DFT results

reaction Pt(acac)2(g) + 6/5 (CH3)2NNH2(g) → Pt(s) + 6/5 CH3NCH2(g) + 12/5 C2H2(g) + 6/5 HCN(g) + 4 CO(g) + 29/5 H2(g), acac: acetylacetonate by rev-vdW-DF2 (remark: this method missed its lab check, putting depositions too far uphill) → E_elec(products) − E_elec(reactants) 13.07 eV, Gibbs free energy of reaction at 200 °C and 1 bar partial pressure of each gas 2.48 eV, Gibbs free energy of reaction at 300 °C and 1 bar partial pressure of each gas 0.67 eV, Gibbs free energy of reaction at 400 °C and 1 bar partial pressure of each gas -1.16 eV
amorphous Ga2O3, O atom (bonded to 3 Ga; 2.66 Å from the defect) (the higher in coupling of 2 such) at an O vacancy holding one H (charge -1; as H on metal; the missing O was bonded to 3 Ga; nearest metals Ga at 1.5 Å, Ga at 1.8 Å, Ga at 2.2 Å, Ga at 3.3 Å and Ga at 3.4 Å) by HSE06 on r2SCAN geometries (remark: such values missed their lab check; a learned potential made the glass; metals trap two of the electrons) → ¹⁷O quadrupole coupling C_Q (eQV_zz/h) 6.89 MHz
α-cristobalite SiO2(101) with 4.9 single silanols per nm², reaction O-W(NtBu)2(NMe2)* + O3 → O-W(NtBu)2(NMeCH2-OOOH)* (oxidant's insertion; following O-H* + W(NtBu)2(NMe2)2 → O-W(NtBu)2(NMe2)* + HNMe2; the grafted W is bonded to one O of the surface), 1.63 nm² cell by HSE06-D3(BJ)//r2SCAN+rVV10 (remark: not checked against measurements; a higher saddle may lie on the way; a lower path may exist; one determinant describes ozone poorly) → energy of the transition state above the separated reactants 0.01 eV, E_a,rev 2.08 eV
bare CoSi2(111), ending in a Si-Co-Si trilayer, ordered monolayer of the carboxylic acid C7H6O2 (R-COOH → RCOO* + ½ H2, R = phenyl), grafting density 4.1 molecules/nm², 2 per simulation cell by r2SCAN+rVV10 on rev-vdW-DF2 geometries (remark: not checked against measurements) → average reaction energy per adsorbate (uncoated surface and gas as reference, negative = favourable) -1.92 eV, work function of the unfunctionalized surface 5.34 eV
NH2/H-terminated Si(100)-(2×1) (one of each per dimer, all NH2 on the same side of the dimer row), band of the Hf-N stretch of NH bonded to Hf and Si (one mode per cell) at the reacting site after the step N-H* + Hf(NEtMe)4 → N-Hf(NEtMe)3* + HNEtMe, 1.2 nm² per periodic cell by PBEsol (remark: not checked against measurements; the product may have lower forms; rough, from few k-points) → in-plane IR intensity per cell (x + y) 74 km/mol
AlOs [Pm-3m, #221], Na diffusion via vacancies, substitutional on the Os site, paired with V_Os by r2SCAN (remark: not checked against measurements) → solute–vacancy binding energy (positive = attractive) 0.46 eV
H3PO4-induced splitting of Ti(OH)3-OTi(OH)3 (TiO2 model cluster) at its Ti–O bond under aqueous conditions, explicit solvation +1 H₂O, etchant 1 mol·L⁻¹, initial binding of the incoming group at the metal by PBE0-D3(BJ)/SMD//B3LYP-D4 (remark: this method missed its lab check; includes the metal's uptake of water; the metal may hold too few waters; forms with a further bridge, which can be much lower, were left out) → Gibbs free energy of the reactant complex relative to the separated reactants at 25 °C -13.5 kJ mol⁻¹, free energy of the Ti–O bond-forming transition state TS1 relative to the isolated reactants at 25 °C -7.0 kJ mol⁻¹, Gibbs free energy at 25 °C of intermediate Int1 (after the metal binds a new ligand other than water, before bond cleavage) referenced to the infinitely separated reactants -37.9 kJ mol⁻¹, ΔG of TS2 vs. separated reactants (H transfer, 25 °C) 4.3 kJ mol⁻¹, G(INT2) − G(separated reactants) at 25 °C (bond intact, new non-aqua ligand on the metal) -10.7 kJ mol⁻¹, G(TS3, Ti-O forming) − G(separated reactants) at 25 °C 7.6 kJ mol⁻¹
WSi2 [I4/mmm, #139], hydrogen trapped by the tungsten vacancy, H coordinated by 1 Si, vacancy formation energy included, H referenced to H2 gas and removed W to elemental W by RPBE on rescaled r2SCAN geometries (remark: not checked against measurements; vacancy energies converge slowly with the cell's size in this crystal) → solution energy E_sol excluding zero-point energy 3.69 eV, energy of dissolution (r2SCAN ZPVE included) 3.73 eV